Calculated properties

crystal	system	method	remark	thermodynamic threshold energy at 0 K [eV]
gas-phase dissociative ionization e⁻ + MoO2Cl2(NHMe2) → MoO2Cl2⁺ + HNMe2 + 2 e⁻	-	PBE0-D3(BJ)//ωB97X-D3(BJ)	not checked against measurements	12.39
gas-phase dissociative ionization e⁻ + GeEt2Cl2 → GeEt2Cl + Cl⁺ + 2 e⁻	-	PBE0-D3(BJ)//ωB97X-D3(BJ)	not checked against measurements	17.23
gas-phase dissociative ionization e⁻ + IrCp(py) → Ir(py) + Cp⁺ + 2 e⁻	py: pyridine	ωB97M-V//ωB97X-D3(BJ)	not checked against measurements	13.42
electron-impact cracking of WOI2 gas to WI2⁺ + O + 2e⁻	-	ωB97M-V//ωB97X-D3(BJ)	not checked against measurements	15.38
gas-phase DEA reaction LaOF + e⁻ → LaO⁻ + F	-	r²SCAN-D4//ωB97X-D3(BJ)	not checked against measurements	5.40
the gas-phase dissociative ionization e⁻ + Ni(PF3)3 → Ni(PF3)2⁺ + PF3 + 2 e⁻	-	ωB97M-V//ωB97X-D3(BJ)	not checked against measurements; the double hybrid and the other functionals disagree	8.63
gas-phase dissociative electron attachment e⁻ + WO2(NMe2) → WO2⁻ + NMe2	-	ωB97M-V//ωB97X-D3(BJ)	not checked against measurements	2.13
gas-phase dissociative ionization e⁻ + ZrCp(OH)3 → ZrCp(OH)2⁺ + OH + 2 e⁻	-	PBE0-D3(BJ)//ωB97X-D3(BJ)	not checked against measurements	10.81
gas-phase dissociative ionization e⁻ + dmbd → CH3C(CH2)C(CH)CH3 + H⁺ + 2 e⁻	parent molecule: 2,3-dimethyl-1,3-butadiene	B2GP-PLYP-D3(BJ)//ωB97X-D3(BJ)	this method's mean absolute error is over its lab check's limit	18.30
gas-phase dissociative electron attachment e⁻ + SiF3(OSiMe3) → SiF2(OSiMe3) + F⁻	-	r²SCAN-D4//ωB97X-D3(BJ)	not checked against measurements	3.61
the gas-phase dissociative ionization e⁻ + ZrH2Cl2 → ZrHCl2⁺ + H + 2 e⁻	-	PBE0-D3(BJ)//ωB97X-D3(BJ)	not checked against measurements	10.48
the gas-phase dissociative electron attachment e⁻ + TeH(SiMe3) → Te(SiMe3)⁻ + H	-	r²SCAN-D4//ωB97X-D3(BJ)	not checked against measurements	0.55
gas-phase dissociative electron attachment e⁻ + SiCl3(Me-amd) → SiCl2(Me-amd) + Cl⁻	Me-amd: N,N'-dimethylacetamidinato	r²SCAN-D4//ωB97X-D3(BJ)	not checked against measurements	0.89
production of GeH3⁻ plus GeCl3 by dissociative attachment of a free electron to vapor-phase Ge(GeH3)Cl3	-	PBE0-D3(BJ)//ωB97X-D3(BJ)	not checked against measurements	1.25
electron-induced heterolytic dissociation HCNH → NH⁻ + CH⁺ in the gas phase	parent molecule: iminomethyl radical	PBE0-D3(BJ)//ωB97X-D3(BJ)	not checked against measurements	17.87
the gas-phase ion-pair formation e⁻ + HSO2 → S(O)H⁺ + O⁻ + e⁻	-	r²SCAN-D4//ωB97X-D3(BJ)	not checked against measurements	12.78